Computed values

Calculations on the complex formed by selenium on a lattice site and an interstitial hydrogen atom (Se_{Si}–H_{i}) in Si (charge 0, spin 1/2, about C3v symmetry, nucleus: Si with 4 Si at 2.36 Å, 5.86 Å from the atom with the most spin, mean of 6 alike) with PBEsol on HSE06 geometries (remark: the cell is far too small for this state) yield a net unpaired spin inside the atomic Voronoi polyhedron of 0.008 electrons.

Calculations on a Zn atom (bonded to 4 O; 3.98 Å from the defect) at an O vacancy (charge +2; the missing O was bonded to 2 In and 1 Ga; nearest metals Ga at 2.2 Å, In at 2.3 Å, In at 2.4 Å, Zn at 3.0 Å and In at 3.0 Å) in amorphous In-Ga-Zn-O (In:Ga:Zn = 4:1:1) with LAK on r2SCAN geometries (remark: such values missed their lab check; a learned potential made the glass; includes a lasting rearrangement of the glass) yield a ⁶⁷Zn quadrupole coupling constant (C_Q) of 15.6 MHz.

Calculations on an In atom (neighbours O at 2.03, 2.07, 2.15, 2.22 and 2.27 Å; nearest metal Ga at 3.01 Å; 2.2 Å from the defect) at an O vacancy (charge +2; the missing O was bonded to 1 In, 1 Ga and 1 Zn; nearest metals Zn at 1.9 Å, In at 2.2 Å, Zn at 2.5 Å, Ga at 3.1 Å and Zn at 3.4 Å) in amorphous InGaZnO4 (cooled at 270 K/ps) with HSE06 on r2SCAN geometries (remark: such values missed their lab check, which had only other elements; a learned potential made the glass; includes a lasting rearrangement of the glass; the sign means little, as η is near 1) yield a ¹¹⁵In C_Q of -289 MHz and an EFG tensor asymmetry of 0.99.

Calculations on Mg on Hf's site next to a vacancy of O in monoclinic HfO2 (P21/c) (on the O site with 3 Hf neighbours at a mean 2.08 Å, net spin 0 μB at charge 0 and 1 μB at charge -1, in a metastable form at charge 0) with HISS + one-dimensional multiphonon theory with HSE06 coupling (remark: such values missed their lab check badly, and real capture can be far faster) yield a direct multiphonon electron capture cross-section at 300 K, charge state 0 of 1.6e-15 cm².

Calculations on Ruddlesden-Popper Sr5Ti4O13 with 1 La for Sr and 1 Sc for Ti in 2 formula units (lowest arrangement found, stress-free, space group P1) with DD-PBE0 on r2SCAN+rVV10 geometries (remark: not checked against measurements) yield a calculated electronic band gap of 3.49 eV.

Calculations on the ligand transfer F* + TiCl4 → Cl* + TiFCl3, which hands Cl to a top Zr atom (originally bonded to 6 F) on beta-ZrF4 (-111) (1.80 nm² cell) with r2SCAN+rVV10 yield a Bader charge on the reacting Zr atom in the transition state of 2.83 e, a Bader charge on the reacting F atom in the transition state of -0.69 e, a Bader charge on the reacting Ti atom in the transition state of 2.12 e and a Bader charge on the reacting Cl atom in the transition state of -0.61 e.

With HSE06, we obtain for defect complex of Ge_Zn and H near the interface of amorphous HfO2 on amorphous InGaZn4O7 (1.7 Å into the amorphous InGaZn4O7 from interface 1) (remark: one site in one model; not checked against measurements) a reaction energy for defect passivation using H2 molecules as source or sink of atoms, Fermi level at the middle of the amorphous InGaZn4O7 band gap (exothermic negative) of -1.85 eV.

Calculations on the complex formed by carbon on a lattice site and the vacancy (C_{Ge}–Va_{Ge}) in Ge (in its lowest form at each charge) with HSE06 (remark: the spin is unsure) yield a formation energy relative to the unstrained crystal at -1.5% hydrostatic volume strain, defect charge 0 of -228 meV, a formation energy relative to the unstrained crystal at +1.5% hydrostatic volume strain, defect charge 0 of 201 meV, a strain-induced change in formation energy of the defect in charge state 0, most favourable orientation, (001) biaxial strain of -2% of -591 meV, a strain-induced change in formation energy of the defect in charge state 0, most favourable orientation, (001) biaxial strain of +2% of 234 meV, an E_form(ε = -1%) − E_form(ε = 0), uniaxial σ ∥ [110], q = 0, lowest-energy orientation of -238 meV and an E_form(ε = +1%) − E_form(ε = 0), uniaxial σ ∥ [110], q = 0, lowest-energy orientation of 7 meV.

With r2SCAN+rVV10//rev-vdW-DF2, we obtain for the reaction Cu(CH3CH(CH2)CH3)* → Cu(CH3C(CH2)CH3)* + H* on Al/Cu-terminated η2-CuAl(001) (axes b < c < a) (remark: the same calculation in rev-vdW-DF2 missed its lab check; the barrier may be too low, as DFT didn't follow the whole path) a reaction barrier measured from the adsorbed reactant of 0.75 eV.

With r2SCAN, we obtain for Cl on O's site next to Ge on Zr's site in monoclinic ZrO2 (P21/c) (charge -1, on the O site with 3 Zr at 2.05 to 2.16 Å) a Bader effective charge of an individual O atom at a distance of 3.2 Å from the defect center of -1.34 e, a Bader effective charge of an individual O atom at a distance of 3.3 Å from the defect center of -1.36 e, a Bader effective charge of an individual Zr atom at a distance of 3.4 Å from the defect center of 2.58 e, a mean QTAIM charge q(O) of 2 atoms 3.6 Å from the centre of the defect of -1.36 e, a mean QTAIM charge q(O) of 2 atoms 3.9 Å from the centre of the defect of -1.31 e and a Bader effective charge of an individual Zr atom at a distance of 4.3 Å from the defect center of 2.66 e.

Calculations on an In atom (bonded to 5 O; to 6 O without the defect; 2.36 Å from the defect) at an O vacancy (charge +2; the missing O was bonded to 4 In; nearest metals In at 2.4 Å, In at 2.4 Å, In at 2.5 Å, In at 2.6 Å and Zn at 3.7 Å) in amorphous oxide of In and Zn in the atomic ratio 5:1 with r2SCAN (remark: not checked against measurements; a learned potential made the glass; without the cell's charged background, about 0.2 eV higher per unit of positive charge; with the core hole its sign may differ) yield an In 1s XPS binding energy shift (initial-state approximation) referenced to the mean of all In sites in the defect-free film of -0.04 eV and a ΔEB(In 1s, initial state) with respect to the same site in the defect-free cell of 0.62 eV.

With transition-state theory on RPBE//r2SCAN+rVV10, we obtain for the reaction O-SiCl3* + OH → O-SiCl2(OH)* + Cl (ligand's substitution by a radical; following O-H* + SiCl4 → O-SiCl3* + HCl; the grafted Si is bonded to one O of the surface) on α-cristobalite SiO2(101) surface with 4.9 single silanol groups/nm² (1.63 nm² cell) (remark: not checked against measurements; a barrierless path may exist; a lower path may exist) a log10 of the reaction rate per free site (s⁻¹) from the gas phase at 1 Torr and 100 °C of 0.3, a log10 of the reaction rate per free site (s⁻¹) from the gas phase at 1 Torr and 200 °C of 0.8, a log10 of the reaction rate per free site (s⁻¹) from the gas phase at 1 Torr and 300 °C of 1.2 and a log10 of the reaction rate per free site (s⁻¹) from the gas phase at 1 Torr and 400 °C of 1.5.